Computed values

At the DFT-PBEsol level, Cd2Zn2Se3Te (Cm) shows a computed minimum direct band gap of 0.681 eV.
At the OFR2 level, Ba2Pd2SiGe5 (Amm2) (+3.6% shear strain between [010] and [100]) (remark: doubtful) shows an energy relative to the unstrained structure of 1.950 meV per atom.
According to PET-OMat-S (machine-learned potential), Al2Co3Mo3 (R32, #155) (at 8 GPa) has a lowest zone-centre optic mode frequency (negative when imaginary) of 56.92 1/cm.
According to DFT-PBEsol, In2AlAs2Bi (Cm, #8) has a bulk modulus B of 51 GPa.